Calculated properties

| crystal | space group | system | theory | remark | result |
|---|---|---|---|---|---|
| FeAlO4 | I4_1md | neutral Fe_Al defect, periodic cell with 36 atoms | HSE06 | not the ground state | computed largest gap near EF 0.528 eV; computed electronic gap between occupied and empty levels 0.528 eV; total magnetic moment per cell 19 μB; largest single-site spin moment (m_max) 2.680 μB |
| CaGa4O7 | C2/c | C_O defect (site 2 of 4), 3.57% C-doped | PBEsol | - | computed largest gap near EF 1.514 eV; computed electronic gap between occupied and empty levels 1.514 eV |
| CdAl2SnO6 | R3 | - | r2SCAN+D3(BJ) | - | computed largest gap near EF 2.948 eV; computed electronic gap between occupied and empty levels 2.948 eV |
| InAl2As3 | P1 | P substituting for As (site 6 of 6), 1 in 12 | DD-RSH-CAM | - | computed largest gap near EF 1.812 eV; computed electronic gap between occupied and empty levels 1.812 eV |